Computed values

* trigonal LaIrRhO6 (lanthanum iridium rhodium oxide) (space group P312, No. 149): HSE06 (remark: not the ground state; doubtful) calculated band-gap energy 0.53 eV
* trigonal Co2AlSi2 (cobalt aluminum silicide) (space group P-3m1, No. 164), (10-10) face, 10.1-Å-thick slab: HSE06 calculated band-gap energy 0.00 eV
* monoclinic MoZr3C2N2(010) surface (space group Cm, No. 8), 8.0-Å-thick slab: HSE06 calculated band-gap energy 0.00 eV
* trigonal Y2HfN3 (yttrium hafnium nitride) (space group P-3m1, No. 164), (11-20) face, 10.0-Å-thick slab: HSE06 calculated band-gap energy 0.00 eV
* CoCr2Te4 (space group C2/m), (001) surface, 11.6 Å film: HSE06 calculated band-gap energy 0.00 eV
* rhombohedral Pb2CdSnSe4 (lead cadmium tin selenide) (space group R3m, No. 160), (11-20) face, 8.4-Å-thick slab: PBEsol calculated band-gap energy 0.90 eV
* orthorhombic intermetallic RuIrCo3(010) surface (space group Imm2, No. 44), 3.5-Å-thick slab: HSE06 calculated band-gap energy 0.00 eV
* monoclinic Pt3VS2Se6 (space group Pm, No. 6), freestanding sheet, 2-layer stack: HSE12s (remark: doubtful) calculated band-gap energy 0.51 eV
* monoclinic K4ThO4 (potassium thorium oxide) (space group C2/m, No. 12), (010) face, 7.5-Å-thick slab: HSEsol+SOC calculated band-gap energy 2.32 eV
* tetragonal Ba2TbNbO6 (barium terbium niobium oxide) (space group I4/m, No. 87): r²SCAN+SOC calculated band-gap energy 0.71 eV
* PtAu (space group P63/mmc), (10-10) surface, 12.1 Å film: HISS calculated band-gap energy 0.00 eV [expt.: bulk Au0.5Pt0.5 (alloy): band gap 0 eV (metallic, no gap)]
* tetragonal MgLaRhSi2 (magnesium lanthanum rhodium silicide) (space group I-4m2, No. 119): HISS calculated band-gap energy 0.00 eV